NiCu<sub>8</sub> intermetallic in I4/mmm, (001) surface plane, 7.1 Å thick by HSE (remark: doubtful) -> density of states within about 0.2 eV of the Fermi energy 0.219 states/eV per atom
trigonal barium disilicide, (10-11) surface plane, 11.6 Å thick by GGA-PBEsol -> density of states within about 0.2 eV of the Fermi energy 0.479 states/eV per atom